Within r2SCAN on r2SCAN+rVV10 geometries, a surface Co atom (bonded to 9 Co, and to C of the adsorbate; 0.2 Å above the adsorbate-free surface's top heavy atom; one of 3 alike) beside intact adsorbed tricarbonyl(1,3-cyclohexadiene)ruthenium on adsorbate-free Co(0001) (coverage 1.19 per nm²) is found to have a ground-state QTAIM charge of Co of 0.10 e, a net Bader charge of the core-ionized cobalt atom, core-hole charge included of -0.01 e, a ground-state local spin moment of Co of 1.58 μ_B, a site-resolved Co spin moment after core-hole creation of 0.31 μ_B and a range of initial-state Co 2p3/2 core-level shifts among like atoms (max − min) of 0.14 eV.
Within r2SCAN, diffusion of interstitial cobalt in NiSi2 [Fm-3m, cubic] is found to have a cobalt Bader net charge in the minimum-energy state of -1.03 e, a Co magnetic moment in the lowest-energy configuration of 0 μ_B, a relaxation volume in the lowest-energy state of 2.9 Å^3 and a shortest Co–Si interatomic distance in the most stable configuration of 2.26 Å.
Within r2SCAN, the point defect Co_Ni in Ni2Si [Pnma, orthorhombic] (the lowest of the inequivalent sites) is found to have a net Bader charge of cobalt of -0.45 e, a local magnetic moment on Co of 0 μ_B, a V_rel of -0.7 Å^3, a minimum Co-Si distance of 2.27 Å and a minimum Co-Ni distance of 2.55 Å.